First-principles data

At the r2SCAN+rVV10 level, one Ca atom on free-standing monolayer 1H-WS2 with two S vacancies, one in each face and as close as they can be (where it lands) (remark: this method missed its lab check) shows a perpendicular distance from the mid-plane of the sheet of 2.61 Å.

At the ωB97M-V//r2SCAN+rVV10 level, the reaction N-H* + TaCl5 → N-TaCl4* + HCl on amorphous Si₃N₄ with surface densities of 4.3 NH₂ and 4.3 NH per nm² (1.16 nm² supercell) (remark: not checked against measurements; its edge-sharing tetrahedra may be unusually reactive; one patch of a glass that a learned potential made; the slab has a lower form) shows an overall energy change of reaction from isolated reactants to isolated products of -0.97 eV.

At the r²SCAN level, diffusion of the Ni self-interstitial in bulk CsCl-type NiAl (remark: not checked against measurements) shows a migration energy of 0.22 eV.

At the PBEsol on HSE06 geometries level, the (Feᵢ + Zn_Si) complex in silicon (Si) (charge -1, spin 3/2, about C3v symmetry, nucleus: Si with 4 Si at 2.35 to 2.39 Å and 1 Fe at 2.80 Å, 2.8 Å from the atom with the most spin, mean of 3 alike) shows an atomic spin population (Voronoi partitioning) of -0.007 electrons.

At the PBEsol at r2SCAN's lattice level, the (Hᵢ + P_C) complex in 4H-silicon carbide (P6₃mc) (4H polytype, charge 0, Cs symmetry, local vibrational mode: the 3rd highest of 3) shows a wave number within the harmonic approximation of 1276 1/cm.

At the r²SCAN level, interfacial P in the Rh(111)/N-TaN(0001) coincidence interface (N-terminated TaN, WC structure type) (1.00 nm² of interface per solute atom, surface cell ratio 16:13, relative rotation 13.9°, residual TaN strain 1.5% / 1.5%) (remark: not checked against measurements; an idealized interface, with no sites tried inside the TaN) shows a minimum segregation energy over all sites, relative to a substitutional site in bulk Rh (negative if bound) of -0.93 eV.

At the r2SCAN+rVV10 level, the etch step *NbBr3 + *Br → NbBr4(g) (the Nb is an adatom, and takes Br from the terrace) on Br-covered Nb(110) (0.8 Br atoms per nm² on the terrace) (1.23 nm² surface cell) (remark: not checked against measurements; the open-shell product is less sure) shows a reaction energy to the separated products of 6.93 eV, a desorption energy (E_des) of the gas-phase product of 6.65 eV and an E_des (from the most stable adsorbed form found) of 6.73 eV.

At the LAK ΔSCF on r2SCAN geometries level, an O atom (bonded to 1 Ti at 1.96 Å and 2 Hf at 2.00 to 2.13 Å; 2.7 Å from the defect's centre; 1.9 Å into the amorphous HfO2 from the electrode's outer plane) at interstitial F (1.8 Å into the amorphous HfO2 from the electrode's outer plane) in a stack of a-HfO₂ and a-SiO₂ between two TiN(001) electrodes (+1.7 O/nm²) (remark: atoms' shifts narrowly missed their lab check; one small model of the interface; includes a wider rearrangement of the stack) shows an EB(O 1s, with defect) − EB(O 1s, same atom without defect) of -0.38 eV.